Simulation summary

1. amorphous SiO2 with 4.1 OH per nm², band of the bend of OH bonded to Si (the higher in wavenumber of 2 such; one mode per cell) at the reacting site before the step O-SiHCl2* + H2O → O-SiHCl(OH)* + HCl (earlier: SiHCl3 binds at O-H and loses Cl as HCl), 1.5 nm² cell: rev-vdW-DF2 (remark: not checked against measurements; one small patch, and a learned potential made the glass) infrared intensity (per cell, field normal to the surface) 30 km/mol
2. IGZO (No. 10), N–vacancy defect pair (N$_\text{O}$–V$_\text{O}$), Ga and Zn ordered in rows, charge -1, on the O site with 2 Ga at 1.88 to 2.15 Å and 2 Zn at 1.97 Å and the O site with 2 Ga at 1.90 Å and 2 Zn at 1.99 to 2.34 Å: DFT (r2SCAN) (remark: such values missed their lab check) initial-state O 1s binding-energy shift from the perfect crystal (one atom 2.5 Å from the defect's centre) -0.32 eV, initial-state O 1s binding-energy shift from the perfect crystal (one atom 2.6 Å from the defect's centre) -0.11 eV, initial-state O 1s binding-energy shift from the perfect crystal (one atom 2.8 Å from the defect's centre) -0.82 eV, initial-state O 1s binding-energy shift from the perfect crystal (one atom 2.9 Å from the defect's centre) -0.74 eV, initial-state O 1s binding-energy shift from the perfect crystal (one atom 3.3 Å from the defect's centre) -0.26 eV, initial-state O 1s binding-energy shift from the perfect crystal (one atom 3.4 Å from the defect's centre) -0.45 eV
3. Al(CH$_3$)$_3$F_ads + RuOF$_3$_ads → Al(CH$_3$)$_2$F_ads + RuO(CH$_3$)F$_3$_ads over Ru(0001): RPBE//rev-vdW-DF2 (remark: a bond is so stretched that an adsorbate may be little more than its pieces; a pose with a barely broken bond is lower; the barrier may be far too high, as the path may not begin at the reactant's lowest pose; the path may not begin at the reactant's pose; only an estimate, as no saddle converged; a reactant or product has no intact minimum) activation barrier from the separately adsorbed reactants 2.03 eV
4. C (Fd-3m), Al on C's site, charge +1, spin 1, about C3v symmetry, nucleus: C with 4 C at 1.53 to 1.54 Å, 3.73 Å from the atom with the most spin, mean of 6 alike: DD-PBE0 on HSE06 geometries (remark: probably depends on the cell's size) isotropic ¹³C hyperfine coupling a 0.99 MHz, axial ¹³C hyperfine coupling b (A∥ = a + 2b) 0.92 MHz, net spin on the atom (in its Voronoi cell) 0.011 electrons
5. bare a-Al$_2$O$_3$, O atom (bonded to 2 H, and to Al of the surface; donating an H bond to O) of intact adsorbed H2O, coverage 0.90 per nm²: HSE06 ΔSCF on r²SCAN+rVV10 geometries (remark: not checked against measurements; one small patch, and a learned potential made the glass; at best metastable, as a reacted form is lower) core-level O 1s binding-energy shift (relative to O bonded to 2 H in gaseous H2O) 0.13 eV
6. decomposition of surface-bound CH$_3$OH to surface-bound CH$_2$OH and hydrogen adatom on Co(0001): optB88-vdW//rev-vdW-DF2 (remark: the same calculation in rev-vdW-DF2 missed its lab check) activation barrier from the adsorbed reactant 0.97 eV, energy of the transition state relative to the gas-phase reactant 0.35 eV
7. B-decorated bcc Mo Σ11(332)[1$\bar{1}$0] symmetric tilt GB, interstitial, 4.3 solute atoms per nm²: LAK + Landauer transport (remark: the same calculation in r2SCAN missed its lab check on pure metals' clean boundaries; may not be converged) specific resistance added to the clean boundary's 0.179 fΩ m², specific resistance 1.14 fΩ m², mean electron reflection probability 56.8 %, Landauer conductance per area 0.4999 ×10¹⁵ S/m²
8. Al-terminated L12 Al3Sc(100) with a flat, clean surface, 134 Å² surface cell: LAK + Boltzmann transport (remark: the same calculation in r2SCAN missed its lab check on pure metals) diffuseness 1 - p of electron scattering (share of drift momentum lost, 0 if specular) 0.018, added resistivity times thickness per surface of a thick film 0.49 μΩ cm nm, diffuseness 1 - p of electron scattering (share of drift momentum lost, 0 if specular) (before relaxation) 0.021, added resistivity times thickness per surface of a thick film (if it were fully diffuse) 26.88 μΩ cm nm
9. rutile TiO$_2$ with 2 Ti replaced by La and 1 oxygen vacancy in a supercell of 8 formula units, lowest arrangement found, (001) film at +2% biaxial strain, space group P1, the ideal rutile cell's axes a ≤ b, single domain at 0 K and fixed strain: DFT (LDA) (remark: the same calculation in r2SCAN+rVV10 missed its lab check; the rutile cell is partly reconstructed; undoped rutile TiO2 comes out much too soft) lowest principal static permittivity 12.7, middle principal static permittivity 31.0, highest principal static permittivity 39.5
10. reaction Al(C2H5)(Cp)* → Al(C2H5)* + (Cp)* on Al/Ni-terminated NiAl(110): optB88-vdW//rev-vdW-DF2 (remark: the same calculation in rev-vdW-DF2 missed its lab check; no saddle was found on the path) energy of the proposed path's top above the adsorbed reactant 0.32 eV
11. surface step SiCl$_2$N(CH$_3$)$_2$(ads) → N(CH$_3$)$_2$(ads) + SiCl$_2$(ads) on CsCl-structured RuSi(110) with mixed Ru/Si termination: optB88-vdW//rev-vdW-DF2 (remark: not checked against measurements) reaction energy (each species adsorbed separately) 0.72 eV
12. zinc-blende gallium antimonide (No. 216): DFT (r2SCAN) on-site force constant of Sb (in any direction) 9.4 eV/Å²
13. amorphous Al2SiO5, reaction Si-O + NH3 → Si-NH2 + H-O of one molecule with one Si-O bond, at one 1.6 Å bond picked for a low product, with the attacked Si bonded to 4 O, and the leaving O to 1 Si and 1 Al at an angle of 156° to the bond: r²SCAN+rVV10 (remark: this method missed its lab check on reaction energies; a learned potential made the glass; other bonds change too; the search is unsure in glasses with a metal) free energy of reaction (each gas at 1 bar, 25 °C) 0.06 eV, free energy of reaction (each gas at 1 bar, 400 °C) 0.74 eV, free energy of reaction (each gas at 1 bar, 900 °C) 1.62 eV
14. a-HfO$_2$ (6.7 OH/nm²), reaction [C6H5S]* + Hf(NMe2)4 → NMe2* + [C6H5S]Hf(NMe2)3 (Hf(NMe2)4 = tetrakis(dimethylamido)hafnium) at a full inhibitor layer of benzenethiol (bound by PhSH + OH* → C6H5S* + H2O; 4.2 per nm²), less one molecule per cell,, 1.19 nm² cell, gas at 10 Pa: transition-state theory on HSE06-D3(BJ)//r²SCAN+rVV10 (remark: not checked against measurements; from a constrained structure, not a true saddle; one patch of a glass that a learned potential made; the true top may be higher; with estimated vibrations) Arrhenius activation energy of the reaction from the adsorbed state (250 °C) 0.29 eV, log10 of the rate constant of the reaction from the adsorbed state in s⁻¹ (250 °C) 6.4, log10 of the reverse rate constant in s⁻¹ (250 °C) 12.1, log10 of the reaction probability per collision (250 °C) -4.5
15. gaseous FeCpH(CO), name: carbonyl(cyclopentadienyl)hydridoiron: r²SCAN-D4//ωB97X-D3(BJ) (remark: not checked against measurements; an electronic state is unsure) vertical ionization energy 7.86 eV
16. EI fragmentation pathway AgS + e⁻ → Ag⁺ + S + 2e⁻ (gas phase): B2GP-PLYP-D3(BJ)//ωB97X-D3(BJ) (remark: not checked against measurements) thermochemical threshold energy at 0 K 9.77 eV
17. anatase TiO2 with 3 Sc for Ti and 1 interstitial Sc in 12 formula units, lowest arrangement found, stress-free, space group P1, the ideal anatase cell's axes a ≤ b, single domain at 0 K and fixed strain: r²SCAN+rVV10 with PBEsol's Born charges and ε∞ (remark: this method missed its lab check; seems to include a switch that may be irreversible; the cell is polar, so this may be a frozen ferroelectric's response) permittivity between fields of ±1 MV/cm (along b) 95.7, polarization induced by 1 MV/cm (along b, in the stiffer sense) 4.82 μC/cm², energy density stored at 1 MV/cm (along b, in the stiffer sense) 2.20 J/cm³, polarization induced by 1 MV/cm (along b, in the softer sense) 11.94 μC/cm², energy density stored at 1 MV/cm (along b, in the softer sense) 2.78 J/cm³
18. [Ga(C$_2$H$_3$O$_3$)(H$_2$O)$_4$]²⁺ complex in water, octahedral, singlet, ligand bound by 1 alcohol OH and 1 carboxyl O, protonated at coordinated alcohol O; ligand, in any protonation state: glycolate: ωB97M-V/SMD//B3LYP-D4 with 12 explicit outer waters total intrinsic atomic orbital charge on the outer waters 0.78 e
19. thermal ALD of Ir on Ir(211) using CpIr(C2H4)2 and HCOOH, doses: 10 Pa for 2 s then 100 Pa for 10 s, with 5 s purges: a mean-field microkinetic model on RPBE//rev-vdW-DF2 (worse than guessing on published processes) (remark: this model missed its lab check; every site acts as a step edge in the model; the precursor already loosens a ligand as it lands; the model has no sink for the precursor's carbon, so any that stays limits growth; self-limited growth, with solid C favoured) net Ir growth per cycle (300 °C) 0.94 atoms/nm²
20. ligand-exchange pathway from TiI₄ + Al(CH₃)₂Cl to TiClI₃ + Al(CH₃)₂I in the gas phase: PBE0-D3(BJ)//ωB97X-D3(BJ) (remark: not checked against measurements) reaction enthalpy at 298 K 2.6 kJ/mol
21. O-loss channel forming SbF$_2$⁻ in DEA to gaseous SbOF$_2$: PBE0-D3(BJ)//ωB97X-D3(BJ) (remark: not checked against measurements) thermochemical threshold energy at 0 K 1.81 eV
22. AlHF⁺ formation from gas-phase AlHF$_2$ (e⁻ + AlHF$_2$ → AlHF⁺ + F + 2e⁻): ωB97M-V//ωB97X-D3(BJ) (remark: not checked against measurements) thermochemical threshold energy at 0 K 14.41 eV
23. gaseous Mo(CO)2(PH3), name: dicarbonyl(phosphine)molybdenum: ωB97M-V without VV10//ωB97X-D3(BJ) (remark: not checked against measurements) mean static electronic polarizability 15.0 Å³
24. [Ni(NO$_3$)$_3$(H$_2$O)$_3$]- (solvent: water), octahedral, triplet, ligand bound by 3 O; ligand, in any protonation state: nitrate: ωB97M-V/SMD//B3LYP-D4 with no outer waters lowest Wiberg bond order from Ni to the ligand's O 0.16, highest Wiberg bond order from Ni to the ligand's O 0.17, Wiberg bond order from Ni to water 0.17